Calculations on a complex of silicon-site phosphorus and silicon-site titanium in beta-Si₃N₄ (charge 0, spin 1/2, about C1 symmetry, nucleus: Si with 4 N at 1.68 to 1.74 Å, 3.13 Å from the atom with the most spin) with DD-PBE0 on HSE06 geometries (remark: the isotropic part lacks core polarization) yield a ²⁹Si a_iso of -16.9 MHz and a ²⁹Si anisotropic HFCC A_aniso (A∥ = A_iso + 2A_aniso) of -1.24 MHz.
With r2SCAN meta-GGA, we obtain for a Zn atom (bonded to 4 O; 2.69 Å from the defect) at an O vacancy holding one H (charge +1; as H on metal; the missing O was bonded to 2 In, 1 Ga and 1 Zn; nearest metals Ga at 1.8 Å, Zn at 2.3 Å, In at 2.6 Å, In at 2.9 Å and In at 3.1 Å) in amorphous In-Ga-Zn oxide (In:Ga:Zn = 3:1:1) (remark: not checked against measurements; a learned potential made the glass; without the cell's charged background, about 0.2 eV higher per unit of positive charge; with the core hole its sign may differ) a Zn 1s XPS binding energy shift (initial-state approximation) referenced to the mean of all Zn sites in the defect-free film of -0.35 eV and an initial-state chemical shift of the Zn 1s XPS binding energy from the same atom's defect-free value of 0.15 eV.
Calculations on Bi on Ge's site next to Ga on Ge's site in diamond-cubic Ge (Fd-3m) (at the measured lattice, charge 0, atom: Ge with 1 Ga at 2.40 Å and 3 Ge at 2.44 Å, 2.4 Å from the defect) with r2SCAN meta-GGA yield a ground-state Bader charge of Ge of -0.10 e and a defect-induced change in the Bader charge on germanium of -0.10 e.
With PBEsol on r2SCAN+rVV10 geometries, we obtain for a shorted capacitor of tetragonal (P4mm) BaTiO3 (001) between Pt(001) electrodes (17 cation planes thick, ending in BaO, fcc Pt strained to fit the film, abrupt single-domain model, with Pb in place of all the outermost cations at its top interface, polarized toward the top interface) (remark: the same calculation in HSE06 missed its lab check) an electron Schottky barrier height with polarization pointing away from the interface of 0.51 eV, an electron barrier height for polarization directed toward the interface of 0.42 eV, a hole barrier Φ_h at the interface with negative bound polarization charge of 1.32 eV and a hole barrier Φ_h at the interface with positive bound polarization charge of 1.41 eV.
With HSE06 ΔSCF on r2SCAN geometries, we obtain for a complex of aluminum-site beryllium and the nitrogen vacancy in wurtzite AlN (charge +2, atom: Be with 3 N at 1.69 to 1.70 Å, part of the defect) (remark: such values missed their lab check, which had only other elements) a Be 1s XPS chemical shift vs. Be on the Al site (q = -1) of 1.50 eV.
With binary-encounter-Bethe (BEB) theory on G0W0 levels//ωB97X-D3(BJ), we obtain for gaseous SiMe2(iBu) (name: isobutyldimethylsilicon) (remark: not checked against measurements) a Maxwellian-averaged ionization rate coefficient at an electron temperature of 2 eV of 8e-16 m³/s, a Maxwellian-averaged ionization rate coefficient at an electron temperature of 3 eV of 5.4e-15 m³/s, a Maxwellian-averaged ionization rate coefficient at an electron temperature of 5 eV of 3.2e-14 m³/s and a Maxwellian-averaged ionization rate coefficient at an electron temperature of 10 eV of 1.6e-13 m³/s.
Calculations on an N vacancy near the interface of a Si₃N₄ layer on the polar faces of GaN (amorphous Si₃N₄ on GaN(0001̄) (N face), interface no. 2, 3.7 Å from the interface into the Si₃N₄, site with 3 Si nearest neighbours) with HSE06 hybrid DFT (remark: one site in one model; this method missed its lab check) yield an isotropic 29Si hyperfine parameter at the most spin-polarized atom in charge state +2 of -902.7 MHz.
Calculations on a complex of gallium-site cadmium and phosphorus-site oxygen in zincblende GaP (charge -1, spin 1/2, about C3v symmetry, nucleus: Ga with 1 O at 2.05 Å and 3 P at 2.38 to 2.40 Å, with the most spin, mean of 3 alike) with HSE06 hybrid DFT (remark: this charge is never the stable one; probably depends on the cell's size; the isotropic part lacks core polarization) yield a principal value of A(⁶⁹Ga) closest to zero of 633 MHz, an intermediate-magnitude principal value of the ⁶⁹Ga hyperfine tensor of 633 MHz and a principal value of A(⁶⁹Ga) with the greatest magnitude of 687 MHz.
Calculations on the recoil ejection of Ge from the surface of adsorbate-free rutile GeO₂(110) (kick along the outward normal to the Ge atom, which has 6 Ge-O bonds to the surface and lies 1.09 Å below the highest atom, 1.07 nm² cell at 0 K, one trajectory after a recoil of 9.053 eV, the departing fragment being the kicked atoms with any ligands that hung on them, less any that have broken away) with r2SCAN molecular dynamics (remark: may be off, as the trajectory didn't conserve energy well) yield a vertical rise of the escaping fragment at 195.11 fs of 3.52 Å.
Calculations on the reaction Sc(THF)2* + 3 F* → Sc vacancy + ScF3(THF)2(g) at a top Sc atom (originally bonded to 5 F) on (100) ScF₃ at the fivefold site (surface unit cell of 1.62 nm²) with rev-vdW-DF2//r2SCAN+rVV10 (remark: not checked against measurements; a state may be metastable; includes a rearrangement of the surface; the vacancy's form may be peculiar to r2SCAN+rVV10) yield an energy change on desorption of the etch product of 4.22 eV.
Calculations on interstitial hydrogen near the interface between amorphous HfO₂ and monolayer WS₂ (5.6 Å into the amorphous HfO2 from interface 2, bonded to 1 O at charge +1, bonded to 3 Hf at charge -1, Fermi level at the VBM of monolayer WS2, against H2 molecules) with HSE06+D3(BJ) (remark: one site in one model; not checked against measurements) yield a formation energy, charge state -1 of 3.02 eV.
With r2SCAN ΔSCF, we obtain for a complex of gallium-site beryllium and the nitrogen vacancy in α-GaN (charge 0, atom: Be with 3 N at 1.70 Å, part of the defect) (remark: such values missed their lab check, which had only other elements; functionals differ on Be's initial-state shifts) an initial-state Be 1s binding-energy shift with respect to the Be_Ga defect with charge -1 of 0.47 eV and a core-hole screening contribution to the Be 1s binding-energy shift with respect to substitutional Be_Ga with charge -1 of 0.23 eV.
With r2SCAN+rVV10 on rev-vdW-DF2 geometries, we obtain for an ordered monolayer of the amine C8H19N (R-NH2 → RNH2*, R = octyl) on clean iridium (111) surface (remark: this kind of calculation missed its lab check) a surface coverage that minimizes the energy per molecule (out of 3.93, 4.49 and 5.24) of 3.93 molecules/nm².
With r2SCAN molecular dynamics, we obtain for the recoil ejection of H2O from the surface of α-cristobalite SiO2(101) with 4.9 single silanols per nm², then modified (added HCl: 0.6 per nm²) (kick along the outward normal to the group H2O as a whole, which has no covalent bonds to the surface and whose O lies 0.34 Å below the highest atom, 1.63 nm² cell at 0 K, one trajectory after a recoil of 0.7042 eV) (remark: may be off, as the trajectory didn't conserve energy well) a potential energy change at 19.3 fs of 0.10 eV, a potential energy change at 40.3 fs of 0.27 eV, a potential energy change at 65.8 fs of 0.42 eV and a potential energy change at 95.8 fs of 0.51 eV.
Calculations on a complex of gallium-site calcium and gallium-site tin in monoclinic Ga₂O₃ (charge +1, spin 1/2, on the Ga site with 6 O at a mean 2.00 Å and the Ga site with 6 O at a mean 2.00 Å, about C1 symmetry, nucleus: Ga with 6 O at 1.93 to 2.06 Å, 2.06 Å from the atom with the most spin) with HSE06 hybrid DFT (remark: the isotropic part lacks core polarization) yield a principal value of A(⁶⁹Ga) closest to zero of -44.3 MHz, an intermediate-magnitude principal value of the ⁶⁹Ga hyperfine tensor of -45.4 MHz and a principal value of A(⁶⁹Ga) with the greatest magnitude of -46.6 MHz.
Calculations on the reaction Sc(Me-amd)Cp2* → Sc(cyclo[CCHCHCHCH])(Me-amd)(Cp)* + H* on Sc/Si-terminated ScSi(010) (axes c < a < b) (Me-amd: N,N'-dimethylacetamidinate) with optB88-vdW//rev-vdW-DF2 (remark: the same calculation in rev-vdW-DF2 missed its lab check; an adsorbate's ring lies on the surface, and has nearly left its metal) yield a transition-state energy relative to the adsorbed reactant of 0.95 eV.